Simulation summary

r2SCAN+rVV10 predicts that Er4GeTe3 in Cmmm has a mass density of 8.61 g/cm^3, an energy relative to competing phases of 6 meV per atom and a DOS at E_F of 0.34 per eV per atom. r²SCAN gives Hf2Y2N3 in No. 166 a mass density of 9.06 g/cm^3, an energy relative to competing phases of 107 meV per atom, a cohesive energy (E_coh) of 6.65 eV/atom and a DOS at E_F of 0.33 per eV per atom. GGA-PBEsol gives Pd2Ca3 in No. 148 a mass density of 4.43 g/cm^3, an energy relative to competing phases of -14 meV per atom and a DOS at E_F of 0.39 per eV per atom. r²SCAN gives TaCo2B3 in Pnma a mass density of 10.37 g/cm^3, an energy relative to competing phases of 12 meV per atom, a cohesive energy (E_coh) of 6.50 eV/atom and a DOS at E_F of 0.35 per eV per atom. r²SCAN gives Al2Nb3N in No. 213 a mass density of 6.61 g/cm^3, an energy relative to competing phases of -39 meV per atom, a cohesive energy (E_coh) of 6.01 eV/atom and a DOS at E_F of 0.33 per eV per atom. As measured, it has a density of 6.61 g/cm³ (cubic, X-ray density from lattice parameter). r2SCAN+U predicts that pyrochlore gadolinium ruthenate has a mass density of 7.76 g/cm^3 and an energy relative to competing phases of -49 meV per atom. r²SCAN gives CaPd2Cu in I4/mmm a mass density of 7.89 g/cm^3, a cohesive energy (E_coh) of 3.91 eV/atom and a DOS at E_F of 0.288 per eV per atom. r²SCAN gives Zn3AuSr4 in No. 123 a mass density of 5.36 g/cm^3, an energy relative to competing phases of 55 meV per atom, a cohesive energy (E_coh) of 2.19 eV/atom and a DOS at E_F of 0.68 per eV per atom. r2SCAN+rVV10 predicts that Nb2TaFeSe10 in No. 6 has a mass density of 6.51 g/cm^3, an energy relative to competing phases of 15 meV per atom, a cohesive energy (E_coh) of 4.57 eV/atom and a DOS at E_F of 0.29 per eV per atom. r2SCAN+rVV10 gives MgK2F4 in No. 139 a mass density of 2.93 g/cm^3, an energy relative to competing phases of -1 meV per atom and a cohesive energy (E_coh) of 4.47 eV/atom. Experiment gives it a density of 2.88 g/cm³ (pycnometry). r²SCAN predicts that NiThSi2 in No. 63 has a mass density of 8.32 g/cm^3, an energy relative to competing phases of -46 meV per atom, a cohesive energy (E_coh) of 5.85 eV/atom and a DOS at E_F of 0.38 per eV per atom. r2SCAN+rVV10 predicts that La7TeBr12 in R-3 has a mass density of 4.89 g/cm^3, an energy relative to competing phases of 66 meV per atom, a cohesive energy (E_coh) of 4.48 eV/atom and a DOS at E_F of 0.12 per eV per atom. r²SCAN gives CdCu2SiSe4 in No. 121 a mass density of 5.41 g/cm^3, an energy relative to competing phases of -2 meV per atom and a cohesive energy (E_coh) of 3.43 eV/atom. r²SCAN gives Sc2Ta3Ge4 in P21/c a mass density of 9.74 g/cm^3, an energy relative to competing phases of 123 meV per atom, a cohesive energy (E_coh) of 5.84 eV/atom and a DOS at E_F of 0.44 per eV per atom. r2SCAN+rVV10 predicts that AgLaBaSe3 in No. 63 has a mass density of 6.00 g/cm^3, an energy relative to competing phases of -30 meV per atom and a cohesive energy (E_coh) of 4.81 eV/atom. r2SCAN+rVV10 gives TlLa(CO3)2 in C2/c a mass density of 5.27 g/cm^3, an energy relative to competing phases of -4 meV per atom and a cohesive energy (E_coh) of 6.02 eV/atom. r²SCAN gives zinc silicate phase II a mass density of 4.67 g/cm^3, an energy relative to competing phases of 16 meV per atom and a cohesive energy (E_coh) of 4.96 eV/atom. As measured, Zn2SiO4 (willemite, R-3) has a density of 3.9 g/cm³. r²SCAN predicts that Sc6FeCu5 in Immm has a mass density of 5.31 g/cm^3, an energy relative to competing phases of 45 meV per atom, a cohesive energy (E_coh) of 4.23 eV/atom and a DOS at E_F of 0.72 per eV per atom. r²SCAN predicts that Ir5FeMg2B2 in No. 127 has a mass density of 14.09 g/cm^3, an energy relative to competing phases of -53 meV per atom, a cohesive energy (E_coh) of 6.09 eV/atom and a DOS at E_F of 0.27 per eV per atom. r2SCANh gives CoSi31B16P16 in C2 a mass density of 2.74 g/cm^3 and an energy relative to competing phases of 87 meV per atom. r²SCAN predicts that RaSi4O9 in P321 has a mass density of 4.76 g/cm^3, an energy relative to competing phases of 32 meV per atom and a cohesive energy (E_coh) of 6.32 eV/atom. r²SCAN predicts that AgPS in No. 62 has a mass density of 4.55 g/cm^3, an energy relative to competing phases of 35 meV per atom and a cohesive energy (E_coh) of 3.23 eV/atom. r²SCAN gives NbTaN in No. 129 a mass density of 12.18 g/cm^3, an energy relative to competing phases of 227 meV per atom, a cohesive energy (E_coh) of 7.18 eV/atom and a DOS at E_F of 0.51 per eV per atom. r²SCAN predicts that In32Sc15LuO72 in No. 143 has a mass density of 6.31 g/cm^3, an energy relative to competing phases of 42 meV per atom and a cohesive energy (E_coh) of 5.36 eV/atom. HSEsol gives Pb11CdSn4Te16 in Cm (no spin) a mass density of 7.87 g/cm^3. r²SCAN predicts that MgRh2In in Fm-3m (no spin) has a mass density of 9.20 g/cm^3, a cohesive energy (E_coh) of 4.35 eV/atom and a DOS at E_F of 0.321 per eV per atom. r²SCAN gives Cu2ZnSiTe2S2 in Fmm2 a mass density of 5.09 g/cm^3, an energy relative to competing phases of 82 meV per atom and a cohesive energy (E_coh) of 3.42 eV/atom. r2SCAN+U gives V2Sc2O7 in No. 227 a mass density of 4.43 g/cm^3 and an energy relative to competing phases of 56 meV per atom. r²SCAN gives AlFeV6 in No. 200 a mass density of 6.18 g/cm^3, an energy relative to competing phases of 48 meV per atom, a cohesive energy (E_coh) of 4.65 eV/atom and a DOS at E_F of 0.62 per eV per atom. r2SCAN+rVV10 predicts that potassium tetraselenoantimonate (K3SbSe4) in No. 161 has a mass density of 3.66 g/cm^3, an energy relative to competing phases of -29 meV per atom and a cohesive energy (E_coh) of 3.07 eV/atom. r²SCAN gives Cr7Nb6 in No. 166 a mass density of 7.96 g/cm^3, an energy relative to competing phases of 160 meV per atom, a cohesive energy (E_coh) of 4.69 eV/atom and a DOS at E_F of 0.93 per eV per atom. r²SCAN gives Y3Fe4Al2 in P-1 a mass density of 5.60 g/cm^3, an energy relative to competing phases of 54 meV per atom, a cohesive energy (E_coh) of 4.41 eV/atom and a DOS at E_F of 0.68 per eV per atom.